RPBE gives a (110) slab of Gd$_{2}$RuPd (Fm-3m) an E$_{a}$(N$_{2}$(g) dissociative adsorption, RPBE) of 0.64 eV, a DFT-RPBE N$_{2}$ dissociation barrier relative to the adsorbed molecule of 1.42 eV, a transition-state energy E$_{TS}$ for dissociative adsorption of N$_{2}$ with the RPBE functional of 0.64 eV, a DFT-RPBE adsorption energy E$_{ad}$ of molecularly adsorbed N$_{2}$ of -0.78 eV and a dissociative chemisorption energy of N$_{2}$ with fragments on neighbouring sites at the RPBE level of 0.45 eV.
RPBE gives a (10-1) slab of Nb$_{2}$TcRhAs$_{2}$ (P2$_{1}$/m) (remark: on (10−1), nearest to Nb) an E$_{a}$(N$_{2}$(g) dissociative adsorption, RPBE) of 1.14 eV, a DFT-RPBE N$_{2}$ dissociation barrier relative to the adsorbed molecule of 1.59 eV and a transition-state energy E$_{TS}$ for dissociative adsorption of N$_{2}$ with the RPBE functional of 1.14 eV.
RPBE gives the (100) surface of Ru3Ir5P4 (P-43m) an E$_{a}$(N$_{2}$(g) dissociative adsorption, RPBE) of 1.13 eV, a DFT-RPBE N$_{2}$ dissociation barrier relative to the adsorbed molecule of 1.68 eV, a transition-state energy E$_{TS}$ for dissociative adsorption of N$_{2}$ with the RPBE functional of 1.13 eV, a DFT-RPBE adsorption energy E$_{ad}$ of molecularly adsorbed N$_{2}$ of -0.55 eV and a dissociative chemisorption energy of N$_{2}$ with fragments on neighbouring sites at the RPBE level of 0.96 eV.
RPBE gives the (112) surface of OsRh2Ir2 (C2/m) (remark: on (112), nearest to Ir and Os) an E$_{a}$(N$_{2}$(g) dissociative adsorption, RPBE) of 1.84 eV, a DFT-RPBE N$_{2}$ dissociation barrier relative to the adsorbed molecule of 2.19 eV, a transition-state energy E$_{TS}$ for dissociative adsorption of N$_{2}$ with the RPBE functional of 1.84 eV and a dissociative chemisorption energy of N$_{2}$ with fragments on neighbouring sites at the RPBE level of -0.13 eV.